Au (Fm-3m), free-standing 1.43 nm thick (111) film, 6 atomic layers, 300 K, current along [1-21]; r2SCAN (remark: not checked against measurements); ballistic conductance per unit width G/W 15.6 G₀/nm; Sharvin conductance per unit area 0.846 ×10¹⁵ S/m²; bulk-normalized ballistic conductance per area 0.978; relative conductivity σ/σ_bulk (constant-τ approximation, same τ for both) 0.983
AlFI⁺ + I + 2e⁻ channel in electron ionization of gaseous AlFI2; PBE0-D3(BJ)//ωB97X-D3(BJ) (remark: not checked against measurements); thermochemical reaction threshold ΔE(0 K) 11.21 eV
α-quartz silica, As_{Si}-v_{O} complex, charge 0, spin 1/2, about C1 symmetry, nucleus: O with 2 Si at 1.62 Å, 1.62 Å from the atom with the most spin, the higher in isotropic coupling's size of 2 such; r2SCAN on HSE06 geometries; ¹⁷O nuclear quadrupole coupling e²Qq/h -4.70 MHz; site spin magnetisation (Voronoi-cell integration) 0.069 electrons
BH2N(CH3)2 adsorbed on Mo(321); rev-vdW-DF2; ΔZPE_ads -0.01 eV; net Bader charge of the adsorbate -0.61 e; ΔΦ (after minus before adsorption) at one adsorbate per 1.11 nm² -0.62 eV; highest harmonic vibrational frequency of the adsorbate 3013 cm-1
silicon (100) surface in the 2×1 reconstruction with one hydrogen atom bonded to each dimer atom, C atom (in C11H21O2; bonded to 2 C and O) of reacted 2,2,6,6-tetramethyl-3,5-heptanedione (enol) (turned into C11H21O2 (with H from the slab, on Si)), coverage = 0.42/nm2; PBEsol ΔSCF on r2SCAN+rVV10 geometries (remark: its lab check passed, but had no case like this; other products may be lower); E_B(C 1s) (adsorbate-free surface E_vac = 0, calibrated to one experimental line) 290.49 eV
surface-bound AlHCl2 on aluminum-terminated RuAl(100); detailed balance with unit sticking on r2SCAN+rVV10//rev-vdW-DF2 (remark: the same calculation in rev-vdW-DF2 missed its lab check on binding energies); log10(k_d/s⁻¹) for desorption at 200 °C -10.8; log10(k_d/s⁻¹) for desorption at 300 °C -5.9; log10(k_d/s⁻¹) for desorption at 400 °C -2.5
hydroxyl-terminated wurtzite ZnO(0001) with bridging OH at a surface density of 5.6 nm⁻², C atom (in C2F3O2; bonded to 2 O and C) of the adsorbed product of the step OH* + CF3COOH → O2CCF3* + H2O, coverage = 0.92/nm2; PBEsol ΔSCF on r2SCAN+rVV10 geometries (remark: not checked against measurements; the slab has an unscreened polarization field; the product may have lower forms; less sure, as electrons probably drifted into a level that the hole pulls down); C 1s binding energy minus that of C bonded to 2 O and C in gaseous CF3COOH -4.22 eV
melt-quenched amorphous InGaZnO4 (quench rate 3 K/ps), 14 O atoms (those within 4 Å of the defect) at an O vacancy holding one H (charge +1; as H on metal; the missing O was bonded to 1 In and 2 Ga; nearest metals Ga at 1.5 Å, Ga at 2.0 Å, In at 2.5 Å, In at 3.2 Å and Ga at 3.6 Å); r2SCAN (remark: not checked against measurements; a learned potential made the glass; includes a lasting rearrangement of the glass; without the cell's charged background, about 0.2 eV higher per unit of positive charge); mean O 1s binding energy shift in the initial-state approximation, relative to the same atoms without the defect 0.15 eV
adsorbed Cu6 cluster on Si0.5Ge0.5(100)-(2×1) with the dangling bond of each surface dimer atom saturated by one H, lowest total energy among the structures sampled, no cluster-surface reaction; rev-vdW-DF2 (remark: the same calculation in r2SCAN+rVV10 missed its lab check; an atom lies within the surface; includes the cost of raising sunken adatoms to the surface; a larger cell may hold a lower, longer shape; rests on an intact structure that is metastable against reacting with the surface); energy gain per atom on clustering of isolated adatoms (positive if clustering is favourable) 0.72 eV; adatom detachment energy (one atom, final state an isolated adatom) 0.97 eV
breaking of the Si-O bond in a cluster model of SiO2, Si(OSiH3)3-OH, by HF with H3O⁺ participation in the aqueous phase, associative alternative to the most favorable pathway found, 1 M etchant as a preformed complex, 3 added explicit waters; LC-ωPBE-D3(BJ)/SMD//B3LYP-D4 (remark: this method missed its lab check); overall free-energy barrier ΔG‡ (25 °C, largest climb from the reactants or any earlier minimum) 80.5 kJ mol⁻¹
bare GaN(10-10) surface, Cl atom (in Cl3Hf; bonded to Hf, and to Ga of the surface; one of 2 alike) of the adsorbed product of the step HfCl4 → HfCl3* + Cl*, coverage = 1.01/nm2; r2SCAN on r2SCAN+rVV10 geometries (remark: the product may have lower forms); ground-state q_Bader(Cl) -0.64 e; QTAIM charge of Cl in the presence of the core hole, including the hole's charge 0.04 e; gain in QTAIM electron population of the adsorbate due to the core hole (exaggerates the charge transfer) 0.27
slab model of the monoclinic HfO2 (111) surface (P21/c, free-standing, 10 cation layers), no adsorbates; r2SCAN+rVV10 (remark: not checked against measurements); surface energy per unit area (mean of both faces) 1.7 J/m^2; energy with respect to the bulk monoclinic (P21/c) phase 262.3 meV per cation; absolute vacuum-level difference between the two surfaces 0.00 eV
the reaction Al(CH3CH(CH2)CH3)2(Cp)* → Al(CH3CH(CH2)CH3)2* + (Cp)* on Al/Co-terminated CoAl(110); rev-vdW-DF2 (remark: the barrier may be too low, as DFT didn't follow the whole path); d_TS(Al-C), breaking bond 3.33 Å; abs(ν_imag) at the TS, rigid slab 20 cm-1; q_ads(TS), net Bader charge -0.42 e; zero-point energy correction to the forward activation energy 0.02 eV
nitrided SiO2/4H-SiC (polar faces), Si atom (bonded to 4 C at 1.88 to 1.94 Å; 2.1 Å from the defect's centre; 3.1 Å into the 4H-SiC from the interface at the Si face (0001) of 4H-SiC) at interstitial H (charge +1; 4.5 Å into the 4H-SiC from the interface at the Si face (0001) of 4H-SiC) in a stack; HSE06 ΔSCF (remark: atoms' shifts narrowly missed their lab check; one small model of the interface; the frozen core made Si's shifts 12% too large in test molecules); Si 2p core-level shift (CLS) referenced to the average binding energy inside the 4H-SiC with the defect absent 0.86 eV
gas-phase reaction Zn(NiPr2)2 → Zn(NiPr2) + NiPr2; CCSD(T)//PBE0-D3(BJ) (remark: not checked against measurements); bond strength as the dissociation enthalpy at T = 298 K 329.2 kJ mol⁻¹
otherwise bare GaP(001)(2×4) mixed-dimer surface, reaction CH3* + H* → CH4(g) (recombinative desorption) at the two atoms of one dimer (Ga-CH3 and P-H), in-plane supercell area 2.36 nm²; transition-state theory on RPBE//r2SCAN+rVV10 (remark: r2SCAN+rVV10 missed its lab check on barriers; a higher saddle may lie on the way; the surface rearranged as it relaxed); log10(k/s⁻¹) at 400 °C 1.6; log10(k/s⁻¹) at 550 °C 3.7; log10(k/s⁻¹) at 700 °C 5.1
amorphous Ga-Zn oxide (Ga:Zn = 1:1), O atom (bonded to 2 Ga and 1 Zn; 2.76 Å from the defect) at interstitial H (charge -1; as H on metal; nearest metals Zn at 1.7 Å, Zn at 1.9 Å, Ga at 2.4 Å, Ga at 3.2 Å and Zn at 3.3 Å); HSE06 on r2SCAN geometries (remark: such values missed their lab check; a learned potential made the glass; usually not the lowest form at this charge); C_Q (e²qQ/h) of ¹⁷O 5.12 MHz
4H-SiC (P63mc), Cl on C's site next to a vacancy of Si, 4H polytype, charge +1, spin 1, on the hexagonal site of Si and the quasi-cubic site of C, about Cs symmetry, nucleus: Cl with 3 Si at 2.26 to 2.29 Å, part of the defect, 3.05 Å from the atom with the most spin; HSE06; eQV_zz/h for ³⁵Cl 20.7 MHz; asymmetry parameter of the electric-field-gradient (EFG) tensor 0.03; site spin magnetisation (Voronoi-cell integration) 0.021 electrons; s-projected spin magnetization within the atom's PAW sphere -0.002 electrons; net p-electron spin within the atom's projector augmented-wave sphere 0.003 electrons; atomic d spin population ρ_d (PAW sphere) 0.005 electrons
initially bare α-Al2O3(0001), after replacing 10.2 O per nm² by 2 F each, reaction O(surface) + 2 HF(g) → 2 F(surface) + H2O(g), 1.37 nm² cell; r2SCAN+rVV10 (remark: not checked against measurements; a rebuilt layer, which a real surface needn't reach); integral reaction energy at this coverage, averaged from zero coverage -2.14 eV; mean ΔE_rxn from 7.3 nm⁻² up to this coverage -1.59 eV
gas-phase dissociative ionization e⁻ + SnMe(CF3) → SnMe + CF3⁺ + 2 e⁻; PBE0-D3(BJ)//ωB97X-D3(BJ) (remark: not checked against measurements); thermochemical reaction threshold ΔE(0 K) 11.41 eV
second transition state in the aqueous cleavage of the Si-H bond of SiH-H on an edge of a ten-atom cage cut from silicon and capped with H, as on a (100) face (a cluster model of silicon) by F⁻, 3 further explicit waters, etchant at 1 mol/L, associative path; at this point: Si-H breaks and H transfer; ωB97M-V/SMD//B3LYP-D4; Wiberg bond order (WBO) of the silicon–hydrogen bond to the leaving group 0.17; intrinsic atomic orbital partial charge on the central silicon atom 0.70 e; IAO charge on the leaving H -0.24 e
clean Ru(0001), Cl atom (bonded to 3 Ru of the surface; one of 2 alike) of reacted Cl2 (split into 2 × Cl (on Ru)), coverage = 0.99/nm2; r2SCAN+rVV10 (remark: other products may be lower); distance from Cl to the nearest surface Ru atom 2.47 Å; distance from Cl to the farthest surface Ru atom bonded to it 2.48 Å; height along the surface normal, measured from the adsorbate-free slab's topmost heavy atom 1.9 Å
amorphous In-Zn mixed oxide with a molar In-to-Zn ratio of 1:1, In atom (neighbours O at 2.12, 2.12, 2.13 and 2.24 Å; nearest metal Zn at 3.02 Å; 2.12 Å from the defect) with the most spin in its sphere at an O vacancy (charge +1; the missing O was bonded to 4 In; nearest metals In at 2.1 Å, In at 2.3 Å, In at 2.4 Å, In at 2.4 Å and Zn at 3.3 Å); r2SCAN (remark: a learned potential made the glass; it may ionize in a larger cell; this form is never the stable one in HSE06); s-projected atomic spin population (PAW sphere) 0.058 electrons; α minus β p-electron population in the atom's PAW sphere 0.034 electrons; n_d↑ − n_d↓ in the atom's PAW sphere 0.004 electrons
HfO2 (polar orthorhombic Pca2₁) doped with Y on 12.5% of the cation sublattice and charge-balanced by vacancies on 3.12% of O sites, stress-free, single Hf28Y4O62 special quasirandom structure, collective polarization reversal through the nonpolar tetragonal intermediate; r2SCAN+rVV10 (remark: not checked against measurements); polarization reversal barrier 39.0 meV per formula unit; end-point energy difference of the switching path (final minus initial) at fixed dopant arrangement 35.3 meV per formula unit